Computed values

At the r2SCAN molecular dynamics level, the recoil ejection of C from the surface of bare 4H-SiC(11-20) (single recoil event of 17.77 eV, C knocked outward at 0° to the surface normal, starting 1.56 Å below the highest atom, 4 C-Si bonds to the substrate, 1.07 nm² supercell at 0 K) shows an instantaneous restoring force experienced by C at time 3.26 fs of 9.90 eV/Å, an instantaneous restoring force experienced by C at time 6.99 fs of 8.93 eV/Å, an instantaneous restoring force experienced by C at time 11.15 fs of 6.46 eV/Å, an instantaneous restoring force experienced by C at time 16.76 fs of 2.11 eV/Å, an instantaneous restoring force experienced by C at time 23.16 fs of 0.56 eV/Å and an instantaneous restoring force experienced by C at time 29.9 fs of 0.87 eV/Å.